Calculated properties

RPBE//rev-vdW-DF2 run on decomposition of chemisorbed or physisorbed Rh(CH2CHCH2)2 to surface-bound Rh(CH2CHCH2)(CH2CHCH) and H on Al/Rh-terminated RhAl(110) finished: transition-state energy relative to the adsorbed reactant = 0.36 eV
rev-vdW-DF2 run on CH3CH2CH2CH3* dissociation into CH3CH2CH2CH2* and H* on the Si-terminated C49-TiSi2(021) surface (a < c < b) (remark: this method missed its lab check) finished: transition-state energy relative to the adsorbed reactant = 1.57 eV, transition-state energy referenced to the vapor-phase reactant = 1.22 eV
rev-vdW-DF2 run on the reaction CH3C(C)C(CH2)CH2* → CH3C(C)C(CH)CH2* + H* on Ru(10-15) (remark: this method missed its lab check) finished: transition-state energy relative to the adsorbed reactant = 1.02 eV
RPBE//rev-vdW-DF2 run on Si2H6* dissociation to 2 SiH3* on Mo(110) pre-covered with 7.1 F atoms/nm², in-plane cell area 1.12 nm² (remark: the layer rearranges into a higher form than its reference, and a lower one may exist; an adsorbate has partly split; an adsorbed state may be short-lived; it may split as it lands; further bonds break past the saddle) finished: transition-state energy relative to the adsorbed reactant = 0.26 eV
RPBE//rev-vdW-DF2 run on dissociation of adsorbed Co(CO) into adsorbed Co and adsorbed CO on the mixed Al/Co-terminated CoAl(110) surface (remark: the program warned about an electronic state) finished: transition-state energy relative to the adsorbed reactant = 0.10 eV
rev-vdW-DF2 run on reaction Ti(N(CH3)2)(NH3)(Cp)* → Ti(NH3)(Cp)* + N(CH3)2* on N/Ti-terminated TiN(100) (remark: this method missed its lab check; a lower path, on which other bonds change too, may exist) finished: transition-state energy relative to the adsorbed reactant = 1.40 eV
RPBE//rev-vdW-DF2 run on elementary step CH3OH* + * → CH2OH* + H* on Ir(211) finished: transition-state energy relative to the adsorbed reactant = 0.56 eV, transition-state energy referenced to the vapor-phase reactant = 0.29 eV
optB88-vdW//rev-vdW-DF2 run on reaction Al(N(CH3)2)2(iPr-amd)* → Al(N(CH3)2)(iPr-amd)* + N(CH3)2* on Al/Ni-terminated NiAl(110), iPr-amd: N,N'-diisopropylacetamidinate (remark: the same calculation in rev-vdW-DF2 missed its lab check) finished: transition-state energy relative to the adsorbed reactant = 0.31 eV, transition-state energy referenced to the vapor-phase reactant = -1.85 eV
RPBE//rev-vdW-DF2 run on surface decomposition of AlH(CH3)2Br* to Al(CH3)2Br* + H* on the Al termination of Al3Ti(110) (remark: the top lies below the separated reactants or products) finished: transition-state energy relative to the adsorbed reactant = 0.05 eV
rev-vdW-DF2 run on the reaction PF3* → PF2* + F* on Ni/Si-terminated NiSi(111) (remark: this method missed its lab check) finished: transition-state energy relative to the adsorbed reactant = 0.68 eV, transition-state energy referenced to the vapor-phase reactant = -0.16 eV
r²SCAN+rVV10//rev-vdW-DF2 run on reaction Ru(cyclo[CCHCHCHCHCH])(chd)* → Ru(chd)* + cyclo[CCHCHCHCHCH]* on Al-terminated RuAl(100), chd: 1,3-cyclohexadiene (remark: the same calculation in rev-vdW-DF2 missed its lab check; the saddle has no imaginary mode on a rigid slab) finished: transition-state energy relative to the adsorbed reactant = 1.04 eV
rev-vdW-DF2 run on MoSi2(10-11) surface reaction SiFN(CH3)2* → SiN(CH3)2* + F* (hexagonal crystal structure, Si-terminated slab) (remark: this method missed its lab check) finished: transition-state energy relative to the adsorbed reactant = 0.84 eV
r²SCAN+rVV10//rev-vdW-DF2 run on the reaction NCHO* → NCO* + H* on Cu(111) (remark: the same calculation in rev-vdW-DF2 missed its lab check) finished: transition-state energy relative to the adsorbed reactant = 1.06 eV
optB88-vdW//rev-vdW-DF2 run on the reaction AlH(Me-amd)* → AlH* + Me-amd* on Al-terminated θ-CuAl2(001), Me-amd: N,N'-dimethylacetamidinate (remark: the same calculation in rev-vdW-DF2 missed its lab check) finished: transition-state energy relative to the adsorbed reactant = 0.60 eV
r²SCAN+rVV10//rev-vdW-DF2 run on the reaction CH2CH* → CH2* + CH* on Ni-terminated δ-Ni2Si(100) (axes b < a < c) (remark: the same calculation in rev-vdW-DF2 missed its lab check) finished: transition-state energy relative to the adsorbed reactant = 1.26 eV
optB88-vdW//rev-vdW-DF2 run on surface decomposition of CH2N* to CH2* + N* on the Si termination of NiSi2(111) (remark: the same calculation in rev-vdW-DF2 missed its lab check) finished: transition-state energy relative to the adsorbed reactant = 1.59 eV
optB88-vdW//rev-vdW-DF2 run on the reaction Ir(cyclo[CCHCHCHCH])(C2H4)2* → Ir(C2H4)2* + cyclo[CCHCHCHCH]* on Si-terminated IrSi(011) (axes b < a < c) (remark: the same calculation in rev-vdW-DF2 missed its lab check) finished: transition-state energy relative to the adsorbed reactant = 0.97 eV
rev-vdW-DF2 run on CH2CH(ad) → C2H2(ad) + H(ad) on β-Mo2N(001) (Mo/N-terminated) (remark: this method missed its lab check) finished: transition-state energy relative to the adsorbed reactant = 0.36 eV
rev-vdW-DF2 run on dissociation of adsorbed SiI2CH3 into adsorbed CH3 and SiI2 on Si-terminated ZrSi2(021) (lattice parameters c < a < b) (remark: this method missed its lab check; only an estimate, as no saddle converged) finished: transition-state energy relative to the adsorbed reactant = 1.47 eV
RPBE//rev-vdW-DF2 run on surface reaction CH3CHCH* → CH2CHCH* + H* on the Si-terminated MnP-type RhSi(011) surface (axes b < a < c) finished: transition-state energy relative to the adsorbed reactant = 1.23 eV
RPBE//rev-vdW-DF2 run on elementary step CH2NHCHC* + * → CHNHCHC* + H* on Ni(111) finished: transition-state energy relative to the adsorbed reactant = 0.54 eV
optB88-vdW//rev-vdW-DF2 run on decomposition of adsorbed Ta(NH3)I2 to adsorbed Ta(NH2)I2 and adsorbed H on the nitrogen-terminated (10-11) face of ε-TaN (remark: the same calculation in rev-vdW-DF2 missed its lab check; the barrier may be too low, as DFT didn't follow the whole path; the barrier may be far too high, as the path may not begin at the reactant's lowest pose) finished: transition-state energy relative to the adsorbed reactant = 1.17 eV
RPBE//rev-vdW-DF2 run on reaction TaH2Cp2* → TaHCp2* + H* on Si-terminated TaSi2(10-12) (remark: the barrier may be too low, as DFT didn't follow the whole path; the barrier may be far too high, as the path may not begin at the reactant's lowest pose) finished: transition-state energy relative to the adsorbed reactant = 0.81 eV
r²SCAN+rVV10//rev-vdW-DF2 run on the reaction CH3CH2C* → CH3CHC* + H* on Si-terminated Mo3Si(110) (remark: the same calculation in rev-vdW-DF2 missed its lab check) finished: transition-state energy relative to the adsorbed reactant = 0.49 eV
rev-vdW-DF2 run on surface reaction AlH2Br* → AlH2* + Br* on the Al-terminated γ-TiAl(110) surface (remark: this method missed its lab check; a bond is so stretched that an adsorbate may be little more than its pieces) finished: transition-state energy relative to the adsorbed reactant = 0.49 eV
r²SCAN+rVV10//rev-vdW-DF2 run on reaction WO(Cp)* → WO* + (Cp)* on W(110) (remark: the same calculation in rev-vdW-DF2 missed its lab check) finished: transition-state energy relative to the adsorbed reactant = 0.91 eV
RPBE//rev-vdW-DF2 run on decomposition of chemisorbed or physisorbed Al(CH3)Cl2 to surface-bound Al(CH3)Cl and Cl on Al/Sc-terminated Al3Sc(111) finished: transition-state energy relative to the adsorbed reactant = 0.09 eV, transition-state energy referenced to the vapor-phase reactant = -0.69 eV
r²SCAN+rVV10//rev-vdW-DF2 run on Al(C2H5)* → Al* + C2H5* on the Al/Ir-terminated IrAl(110) surface (remark: the same calculation in rev-vdW-DF2 missed its lab check; a much lower path may exist) finished: transition-state energy relative to the adsorbed reactant = 1.75 eV
r²SCAN+rVV10//rev-vdW-DF2 run on elementary step CCHCHO* + * → CCHCO* + H* on Co(0001) (remark: the same calculation in rev-vdW-DF2 missed its lab check) finished: transition-state energy relative to the adsorbed reactant = 0.57 eV
rev-vdW-DF2 run on elementary step CFO* + * → CF* + O* on Rh(211) (remark: this method missed its lab check) finished: transition-state energy relative to the adsorbed reactant = 1.22 eV
r²SCAN+rVV10//rev-vdW-DF2 run on the reaction AlClI* → AlI* + Cl* on Al-terminated Al3Ta(110) (remark: the same calculation in rev-vdW-DF2 missed its lab check; the top lies below the separated reactants or products) finished: transition-state energy relative to the adsorbed reactant = 0.60 eV
RPBE//rev-vdW-DF2 run on the reaction CH3C(O)CHC(CH)O* → CH3C(O)CHC(C)O* + H* on Si-terminated CoSi2(111) (remark: the surface itself rearranges) finished: transition-state energy relative to the adsorbed reactant = 0.87 eV